Calculated properties

We ran r2SCAN on an In atom (with a share of the trapped electrons; neighbours O at 2.14, 2.18 and 2.24 Å; nearest metal Zn at 2.94 Å; 2.59 Å from the defect) at interstitial H (charge -1; as a hydroxyl; nearest metals Zn at 2.4 Å, In at 2.6 Å, In at 2.6 Å, Zn at 2.8 Å and In at 3.2 Å) in amorphous InGaZnO4 (remark: a learned potential made the glass; it may ionize in a larger cell; metals trap two of the electrons, and in HSE06 such forms are almost never as stable as charge +1; includes a lasting rearrangement of the glass) and found that its sphere-projected s population difference for the same atom (defective minus defect-free) is 0.25.